DFT results

Task: estimate the TM result for Zn₂IrMg (I4̄m2) (remark: doubtful: it includes the strain energy of another functional's geometry).
Answer: formation energy per atom -0.2 eV per atom

Q: What does r2SCAN give for NbTa₄C₄ (I4/m)?
A: The formation energy per atom is -0.8 eV per atom.